Mg3NiPd2 (Cmmm), (010) surface | learned potential, on a structure that it relaxed and DFT didn't | adsorption energy of atomic carbon with the structure optimized and evaluated by a machine-learning potential: 3.77 eV | energy of adsorption of CH₃ from a machine-learning force field (MLFF) at the MLFF-relaxed geometry: 0.71 eV | carbon adsorption energy minus CH₃ adsorption energy, relaxed and evaluated with a machine-learning interatomic potential: 3.06 eV